Within r²SCAN, Y2Si(PO4)2(P2O7) (space group P21212, no. 18) (remark: signs depend on the cell's orientation) is found to have an ions' part of the Pockels coefficient (r41) of -0.48 pm/V, an ions' part of the Pockels coefficient (r52) of -0.16 pm/V and an ions' part of the Pockels coefficient (r63) of 0.00 pm/V.